First-principles data

[HSE06 hybrid DFT] Sc4Te3Se (Cmmm, orthorhombic), uniaxial strain ∥ [100]: +2.4%: computed band gap = 0.00 eV
[SCAN+rVV10] Ga6NP5 (P3m1, trigonal), biaxially strained by +1% in the (0001) plane: computed band gap = 0.00 eV
[HSE06 hybrid DFT] Cd2GeO4 (I-42d): computed band gap = 2.70 eV [experimental value: Cd2GeO4 (amorphous): optical gap 3.4 eV]
[PBEsol+DMFT] V2Se (P4/nmm, tetragonal): computed band gap = 0.00 eV